First-principles data

Crystal, Space group, Case, Theory, Result
Fe6Co, R-3m, "(0001) surface, 5.7 Å film", DFT (PBEsol), density of states within about 0.2 eV of the Fermi energy 1.121 states/eV per atom; degree of spin polarisation around EF -33.00 %; largest local magnetic moment (spin contribution) 2.864 μB
4H(b)-TaSe2, -, "Br_Se (site 2 of 2), 1 of 32 replaced", r2SCAN+D3(BJ), unit-cell edge length a 3.465 angstrom; cell parameter along the c axis 25.33 angstrom; relative change in volume per atom 0.415 %
tetragonal Ti4NiZn (101) surface, P4/mmm, t_film = 11.4 Å, HISS, work function Φ 3.12 eV
AgBSe2, -, "film, in (110) orientation,, roughly 8 angstroms thick, using the ordered phase's crystallographic axes, outermost selenium atoms replaced by tellurium", DFT (PBEsol), EA 3.86 eV
monoclinic TaW3S3Se5, Pm, -, r2SCAN+rVV10, density of states within about 0.4 eV of the Fermi energy 0.282 states/eV per atom
Sr2MnTe2F2, P-4m2, -, r2SCAN+rVV10, largest local magnetic moment (spin contribution) 4.386 μB
triclinic BaAg2SiSTe3, P1, -, SevenNet-0 (machine-learned potential), ΔEf -0.66 eV per atom
VCoNi2Si5, Imm2, -, DFT (PBEsol), ΔEf -0.50 eV per atom